{"formula": "N2H4(ads) → NH2NH(ads) + H(ads) on the Mo(111) surface", "xc": "harmonic transition-state theory on optB88-vdW//rev-vdW-DF2", "remark": "the same calculation in rev-vdW-DF2 missed its lab check on barriers", "log10 of the forward rate constant in s⁻¹ (200 °C)": 9.2, "log10 of the forward rate constant in s⁻¹ (300 °C)": 9.9, "log10 of the forward rate constant in s⁻¹ (400 °C)": 10.3, "log10 of the backward rate constant in s⁻¹ (300 °C, per site at unit coverages)": -1.6, "log10 of the reaction probability per collision from the gas (300 °C)": 0.0}
{"formula": "reaction NbCp(CO)4* → Nb(cyclo[CCHCHCHCH])(CO)4* + H* on Si-terminated NbSi2(10-12) precovered with 15.6 Nb per nm²", "case": "A = 2.05 nm²", "xc": "harmonic transition-state theory on r2SCAN+rVV10//rev-vdW-DF2", "remark": "the same calculation in rev-vdW-DF2 missed its lab check on clean surfaces' barriers; the surface itself rearranges; it may split as it lands; the barrier may be too high, as the path starts above the reactants' lowest state; may be too fast, as any rise to the separated fragments isn't counted", "log10 of the forward rate constant in s⁻¹ (200 °C)": -9.0, "log10 of the forward rate constant in s⁻¹ (300 °C)": -5.0, "log10 of the forward rate constant in s⁻¹ (400 °C)": -2.2}
{"formula": "reaction Zn(C2H5)(acac)* → Zn(acac)* + C2H5* on Ru(0001)", "case": "acac: acetylacetonate", "xc": "harmonic transition-state theory on rev-vdW-DF2", "remark": "this method missed its lab check on barriers", "log10 of the forward rate constant in s⁻¹ (200 °C)": 10.0, "log10 of the forward rate constant in s⁻¹ (300 °C)": 10.6, "log10 of the forward rate constant in s⁻¹ (400 °C)": 10.9, "log10 of the backward rate constant in s⁻¹ (300 °C, per site at unit coverages)": 8.2, "log10 of the reaction probability per collision from the gas (300 °C)": 0.0}
{"formula": "CCHCHCCHCO* → CHCCHCHC* + CO* on Ir(111)", "xc": "harmonic transition-state theory on optB88-vdW//rev-vdW-DF2", "remark": "the same calculation in rev-vdW-DF2 missed its lab check on barriers", "log10 of the forward rate constant in s⁻¹ (200 °C)": 10.4, "log10 of the forward rate constant in s⁻¹ (300 °C)": 11.0, "log10 of the forward rate constant in s⁻¹ (400 °C)": 11.5, "log10 of the backward rate constant in s⁻¹ (300 °C, per site at unit coverages)": 0.6}
{"formula": "Al(CH3)2ClF* → Al(CH3)2F* + Cl* on Al/Rh-terminated RhAl(110)", "xc": "harmonic transition-state theory on rev-vdW-DF2", "remark": "this method missed its lab check on barriers", "log10 of the forward rate constant in s⁻¹ (200 °C)": 8.7, "log10 of the forward rate constant in s⁻¹ (300 °C)": 9.5, "log10 of the forward rate constant in s⁻¹ (400 °C)": 10.0, "log10 of the backward rate constant in s⁻¹ (300 °C, per site at unit coverages)": 7.1}
{"formula": "acetylacetonate ligand transfer to the Al/Co-terminated CoAl(110) surface (AlH(acac)* → AlH* + acac*)", "case": "acac: acetylacetonate", "xc": "harmonic transition-state theory on optB88-vdW//rev-vdW-DF2", "remark": "the same calculation in rev-vdW-DF2 missed its lab check on barriers; a much lower path may exist; an earlier saddle may be higher", "log10 of the forward rate constant in s⁻¹ (200 °C)": -8.6, "log10 of the forward rate constant in s⁻¹ (300 °C)": -5.0, "log10 of the forward rate constant in s⁻¹ (400 °C)": -2.5, "log10 of the backward rate constant in s⁻¹ (300 °C, per site at unit coverages)": 6.4}
{"formula": "CHCHC* → CCHC* + H* on Si-terminated TiSi(210) (b < c < a)", "xc": "harmonic transition-state theory on optB88-vdW//rev-vdW-DF2", "remark": "the same calculation in rev-vdW-DF2 missed its lab check on barriers", "log10 of the forward rate constant in s⁻¹ (200 °C)": 2.0, "log10 of the forward rate constant in s⁻¹ (300 °C)": 4.0, "log10 of the forward rate constant in s⁻¹ (400 °C)": 5.4, "log10 of the backward rate constant in s⁻¹ (300 °C, per site at unit coverages)": 7.5}
{"formula": "the reaction RuCl2* + H* → RuCl* + HCl* on Al-terminated RuAl(100)", "xc": "harmonic transition-state theory on rev-vdW-DF2", "remark": "this method missed its lab check on barriers; only an estimate, as no saddle converged", "log10 of the forward rate constant in s⁻¹ (200 °C, per site at unit coverages)": -2.3, "log10 of the forward rate constant in s⁻¹ (300 °C, per site at unit coverages)": 0.6, "log10 of the forward rate constant in s⁻¹ (400 °C, per site at unit coverages)": 2.6, "log10 of the backward rate constant in s⁻¹ (300 °C, per site at unit coverages)": 10.6}
{"formula": "reaction SiCH2CHCH2* → CH2CHCH2* + Si* on Si-terminated IrSi(011) (axes b < a < c)", "xc": "harmonic transition-state theory on rev-vdW-DF2", "remark": "this method missed its lab check on barriers; only an estimate, as no saddle converged", "log10 of the forward rate constant in s⁻¹ (200 °C)": 9.6, "log10 of the forward rate constant in s⁻¹ (300 °C)": 10.5, "log10 of the forward rate constant in s⁻¹ (400 °C)": 11.1, "log10 of the backward rate constant in s⁻¹ (300 °C, per site at unit coverages)": 9.9}
{"formula": "SiH2Cl2(ads) → SiH2Cl(ads) + Cl(ads) on the Rh(211) surface", "xc": "harmonic transition-state theory on r2SCAN+rVV10//rev-vdW-DF2", "remark": "the same calculation in rev-vdW-DF2 missed its lab check on barriers; it probably has a faster way to split; the saddle is mainly another motion than the bond's breaking; the slab's lower magnetic state isn't used; further bonds break past the saddle", "log10 of the forward rate constant in s⁻¹ (200 °C)": 12.4, "log10 of the forward rate constant in s⁻¹ (300 °C)": 12.4, "log10 of the forward rate constant in s⁻¹ (400 °C)": 12.4, "log10 of the reaction probability per collision from the gas (300 °C)": 0.0}
{"formula": "the reaction Al(CH3)3Cl* → Al(CH3)3* + Cl* on Al/Sc-terminated Al3Sc(111)", "xc": "harmonic transition-state theory on RPBE//rev-vdW-DF2", "remark": "an adsorbate has partly split; the path may rise further; only an estimate, as no saddle converged", "log10 of the forward rate constant in s⁻¹ (200 °C)": 9.7, "log10 of the forward rate constant in s⁻¹ (300 °C)": 10.0, "log10 of the forward rate constant in s⁻¹ (400 °C)": 10.3}
{"formula": "the reaction CH2CHC* → CHCHC* + H* on Co(0001)", "xc": "harmonic transition-state theory on r2SCAN+rVV10//rev-vdW-DF2", "remark": "the same calculation in rev-vdW-DF2 missed its lab check on barriers", "log10 of the forward rate constant in s⁻¹ (200 °C)": 7.3, "log10 of the forward rate constant in s⁻¹ (300 °C)": 8.3, "log10 of the forward rate constant in s⁻¹ (400 °C)": 9.1, "log10 of the backward rate constant in s⁻¹ (300 °C, per site at unit coverages)": 8.3}
{"formula": "surface step cyclo[CH2CH2CH2CH2CHCH]* → cyclo[CH2CH2CH2CHCHCH]* + H* on the Ru/Si-terminated CsCl-type RuSi(110) surface", "xc": "harmonic transition-state theory on r2SCAN+rVV10//rev-vdW-DF2", "remark": "the same calculation in rev-vdW-DF2 missed its lab check on barriers", "log10 of the forward rate constant in s⁻¹ (200 °C)": 4.4, "log10 of the forward rate constant in s⁻¹ (300 °C)": 5.8, "log10 of the forward rate constant in s⁻¹ (400 °C)": 6.8, "log10 of the backward rate constant in s⁻¹ (300 °C, per site at unit coverages)": 8.1, "log10 of the reaction probability per collision from the gas (300 °C)": -2.7}
{"formula": "the reaction MoCl* + H* → Mo* + HCl* on Si-terminated tetragonal MoSi2(112)", "xc": "harmonic transition-state theory on r2SCAN+rVV10//rev-vdW-DF2", "remark": "the same calculation in rev-vdW-DF2 missed its lab check on barriers; no saddle was found on the path", "log10 of the forward rate constant in s⁻¹ (200 °C, per site at unit coverages)": -13.3, "log10 of the forward rate constant in s⁻¹ (300 °C, per site at unit coverages)": -8.4, "log10 of the forward rate constant in s⁻¹ (400 °C, per site at unit coverages)": -5.0, "log10 of the backward rate constant in s⁻¹ (300 °C, per site at unit coverages)": 13.0}
{"formula": "carbon-depositing step CCCCC* → CCCC* + C* on mixed aluminum/iridium-terminated IrAl(110)", "xc": "harmonic transition-state theory on optB88-vdW//rev-vdW-DF2", "remark": "the same calculation in rev-vdW-DF2 missed its lab check on barriers", "log10 of the forward rate constant in s⁻¹ (200 °C)": -8.5, "log10 of the forward rate constant in s⁻¹ (300 °C)": -4.8, "log10 of the forward rate constant in s⁻¹ (400 °C)": -2.2, "log10 of the backward rate constant in s⁻¹ (300 °C, per site at unit coverages)": -0.3}
{"formula": "the reaction Ti(NH3)F3* → TiF3* + NH3* on N/Ti-terminated TiN(100)", "xc": "harmonic transition-state theory on rev-vdW-DF2", "remark": "this method missed its lab check on barriers", "log10 of the forward rate constant in s⁻¹ (200 °C)": 4.6, "log10 of the forward rate constant in s⁻¹ (300 °C)": 6.2, "log10 of the forward rate constant in s⁻¹ (400 °C)": 7.3, "log10 of the backward rate constant in s⁻¹ (300 °C, per site at unit coverages)": 8.9}